Computed values

tetragonal Zr$_4$CN (space group I$\bar{4}$m2, tetragonal), on the lattice of Ti4CN by r²SCAN -> density of states within about 0.2 eV of the Fermi level 0.400 states/eV per atom, Drude plasma energy (mean over directions) 4.899 eV, Drude plasma energy (in the basal plane) 5.038 eV, Drude plasma energy (along c) 4.608 eV, resistivity times mean free path, ρλ (mean over directions) 11.58 10⁻¹⁶ Ω m², resistivity times mean free path, ρλ (in the basal plane) 10.37 10⁻¹⁶ Ω m²